| crystal | case | theory | remark | result |
|---|---|---|---|---|
| amorphous SiO2 surface model (OH coverage = 4.1 nm⁻²) | band of the antisymmetric deformation of CH3 bonded to Si (4 modes per cell) at the reacting site after the step O-H* + SiMe3Cl → O-SiMe2Cl* + CH4, 1.5 nm² per periodic cell | r²SCAN+rVV10 | such values missed their lab check in r2SCAN+rVV10; one small patch, and a learned potential made the glass; the product may have lower forms | ω_harm (intensity-weighted mean) 1439 cm-1; harmonic vibrational frequency upon H-to-D isotopic substitution 1037 cm-1 |
| silicon (Si) | fluorine-tellurium pair (F_{i}–Te_{Si}), charge +1, C3v symmetry, local vibrational mode: the only one, mainly a stretch of Si-F | RPBE at r²SCAN's lattice | - | vibrational wavenumber in the harmonic approximation using a cell with 64 sites and a single k point 549 cm-1 |